First-principles data

HSE06-D3(BJ)//r²SCAN+rVV10 run on amorphous HfO₂ with 6.7 OH/nm², tetrakis(dimethylamido)hafnium adsorbed on a full inhibitor layer of benzoic acid (bound by PhCOOH + OH* → C7H5O2* + H2O; 5.0 per nm²), 1.19 nm² supercell (remark: not checked against measurements; one patch of a glass that a learned potential made) finished: molecular E_ads, negative for exothermic adsorption = -0.79 eV
transition-state theory on ωB97M-V//r²SCAN+rVV10 run on methylated a-SiO₂ representing SiOCH, with surface densities of 2.8 nm⁻² for Si-CH₃ and 1.4 nm⁻² for OH, reaction C2H3O2* + HCl → AcOH + Cl* at a full inhibitor layer of acetic acid (bound by AcOH + OH* → C2H3O2* + H2O; 0.7 per nm²), supercell area 1.45 nm², p_gas = 10 Pa (remark: r2SCAN+rVV10 missed its lab check on layers' densities and losses; a higher saddle may lie on the way; one patch of a glass that a learned potential made; the saddle covers only part of the step; the slab may have a lower form) finished: Arrhenius activation energy at 250 °C, relative to the adsorbed state = 0.79 eV, log10 of the forward rate constant from the adsorbed state (s⁻¹) at 250 °C = 2.9, log kb (base 10, backward reaction, s⁻¹) at 250 °C = 4.7, log10 of the reaction probability at 250 °C = -9.1
transition-state theory on rev-vdW-DF2//r²SCAN+rVV10 run on bare TiN(100) surface, reaction [C2H5S]* + Ru(tmm)(CO)3 → [C2H5S]Ru(tmm)(CO)2* + CO (Ru(tmm)(CO)3 = tricarbonyl(trimethylenemethane)ruthenium) at a full inhibitor layer of diethyl disulfide (bound by Et2S2 → 2 C2H5S*; 2.8 per nm²), less one molecule per cell,, supercell area 1.78 nm², p_gas = 10 Pa (remark: not checked against measurements; a higher saddle may lie on the way; from a constrained structure, not a true saddle; with estimated vibrations) finished: Arrhenius activation energy at 250 °C, relative to the adsorbed state = 2.64 eV, log10 of the forward rate constant from the adsorbed state (s⁻¹) at 250 °C = -12.4, log10 of the reaction probability at 250 °C = -24.1
optB88-vdW//r²SCAN+rVV10 run on bare Ru(0001), (tert-butylimido)tris(dimethylamido)tantalum adsorbed on a full inhibitor layer of (dimethylamino)trimethylsilane (bound by SiMe3(NMe2) → SiC5H14N* + ½ H2; 1.9 per nm²), 1.57 nm² cell (remark: not checked against measurements) finished: molecular E_ads, negative for exothermic adsorption = -0.96 eV